a free-standing (010) film of 4 cation layers cut from polar orthorhombic (Pca21) HfO2, polar axis c, with 2 × (O replaced by 2 F) on each face per 26 Å² cell / one-shot HSE06 on r2SCAN+rVV10 orbitals and geometries (remark: not checked against measurements; it may have no barrier to the lower form; only metastable; the k-mesh can miss a band edge) / IP (surface with the higher vacuum level) 10.70 eV / IE (lower-E_vac face) 8.39 eV / electron affinity of the surface with the higher vacuum level 4.70 eV / E_vac − E_CBM on the side where the vacuum level is lower 2.39 eV / calculated band gap (counting any surface states) 6.00 eV